Computed values

At the DFT (r2SCAN) level, CuMnZrS4 (space group Imma) shows a volume per atom of 19.2 A^3/atom.

At the DFT (r2SCAN) level, Hf3GeAs2 (space group Immm) shows a volume per atom of 19.8 A^3/atom.

According to DFT (r2SCAN), Bi2Cu2ZrO4Se2 (space group I4/mmm) has a volume per atom of 15.4 A^3/atom.

At the DFT (r2SCAN) level, Ca8Ni2Zn (space group Cm) shows a volume per atom of 30.5 A^3/atom.

According to DFT (r2SCAN), YCuZn11 (space group C2/m) has a volume per atom of 14.9 A^3/atom.

According to DFT (r2SCAN), TaFe2B (space group Cmcm) has a volume per atom of 11.1 A^3/atom.

According to r²SCAN+rVV10, BaPu2Cl8 (space group P-1) has a volume per atom of 25.6 A^3/atom.

According to r²SCAN+U, Cs5LiFe2F12 (space group R-3m) has a volume per atom of 19.8 A^3/atom.

According to DFT (r2SCAN), Rh3PdPt4 (space group I4/mmm) has a volume per atom of 14.7 A^3/atom.

According to DFT (r2SCAN), Sr2ZnNpO6 (space group C2/m) has a volume per atom of 13.7 A^3/atom.

According to DFT (r2SCAN), K2NaAsO4 (space group P21/m) has a volume per atom of 16.3 A^3/atom.

According to r²SCAN+rVV10, C13H10ClNO3S (space group P-1) has a volume per atom of 10.3 A^3/atom.

At the DFT (r2SCAN) level, Sr2CeF8 (space group I-42m) shows a volume per atom of 16.9 A^3/atom.

According to DFT (r2SCAN), Sm5Tb3N8 (space group R-3m) has a volume per atom of 15.7 A^3/atom.

According to r²SCAN+rVV10, Na2PbHfTe4 (space group P2/m) has a volume per atom of 30.7 A^3/atom.

At the DFT (r2SCAN) level, FePd3Au (space group C2/c) shows a volume per atom of 15.0 A^3/atom.